Calculations on amorphous Ta0.6Ge0.4O1.67N0.42 on 4H-SiC with dielectric-dependent PBE0 (remark: a learned potential made the glass) yield a calculated insulator band gap of 4.78 eV. With dielectric-dependent PBE0, we obtain for 4H-SiC covered by La$_{0.6}$Si$_{0.4}$O$_{1.03}$N$_{0.44}$ (remark: a learned potential made the glass) a calculated insulator band gap of 4.41 eV. With dielectric-dependent PBE0, we obtain for amorphous Ta0.6Ge0.4O2.3 on 4H-SiC (remark: a learned potential made the glass) a calculated insulator band gap of 6.26 eV. Calculations on GaN covered by Hf$_x$Ti$_{1-x}$O$_2$ (x = 0.8) with dielectric-dependent PBE0 (remark: a learned potential made the glass) yield a calculated insulator band gap of 5.59 eV. With dielectric-dependent PBE0, we obtain for amorphous Si2Ta2O9 on 4H-SiC (remark: a learned potential made the glass) a calculated insulator band gap of 6.76 eV. With dielectric-dependent PBE0, we obtain for 4H-SiC covered by Al$_{0.6}$Zr$_{0.4}$O$_{1.7}$ (remark: a learned potential made the glass) a calculated insulator band gap of 6.64 eV. Calculations on 4H-SiC covered by Ga$_{0.6}$Zr$_{0.4}$O$_{1.24}$N$_{0.31}$ with dielectric-dependent PBE0 (remark: a learned potential made the glass) yield a calculated insulator band gap of 4.38 eV. With dielectric-dependent PBE0, we obtain for GaN covered by SiTiO$_4$ (remark: a learned potential made the glass) a calculated insulator band gap of 6.58 eV.